DFT results

Within r2SCAN+U, Li2TiF6 (lithium hexafluorotitanate) (P42/mnm) is found to have a density of 3.07 g/cm³ and an energy above competing phases of -52 meV/atom.